Within optB88-vdW//rev-vdW-DF2, the reaction (CH3)3CNH2* → CH3C(CH2)(CH3)NH2* + H* on Mo/N-terminated β-Mo2N(001) (remark: not checked against measurements) is found to have a reaction energy (each species adsorbed separately) of -0.12 eV.
Within RPBE ΔSCF on r²SCAN+rVV10 geometries, an N atom (bonded to 2 C and Hf) of intact adsorbed Hf(NMe2)4 on clean Mo(110) (0.89 nm⁻² coverage) (remark: not checked against measurements; the hole is probably overscreened in this small cell; a charge-transfer final state, so the main line may lie higher) is found to have a core-level N 1s binding-energy shift (relative to N bonded to 2 C and Hf in gaseous Hf(NMe2)4, after adding the adsorbate-free surface's work function) of -0.16 eV.
LaAuSn (No. 186) (geometry optimized at the r²SCAN level) was studied in PBEsol + Boltzmann transport with a constant mean free path (remark: not checked against measurements; its Fermi surface is small, so slight doping could change this greatly), where its transverse orbital magnetoresistance Δρ/ρ (averaged over three axes, with field times mean free path at 100 T nm) equals 2.2 %, its transverse orbital magnetoresistance Δρ/ρ (averaged over three axes, with field times mean free path at 1000 T nm) equals 88 %, its longitudinal orbital magnetoresistance Δρ/ρ (averaged over three axes, with field times mean free path at 100 T nm) equals 0.48 % and its longitudinal orbital magnetoresistance Δρ/ρ (averaged over three axes, with field times mean free path at 1000 T nm) equals 10 %.
antipolar orthorhombic (Pbca) HfO2 with Mg on 3.12% of the cation sites and compensating vacancies on 1.56% of the O sites (clamped to the polar phase's (001) plane at +3% biaxial strain, in its own lowest orientation, one quasi-random Hf31MgO63 cell) was studied in r²SCAN+rVV10, where its volume per cation site equals 33.89 Å³ and its mean in-plane stress (positive if tensile) equals 10.7 GPa.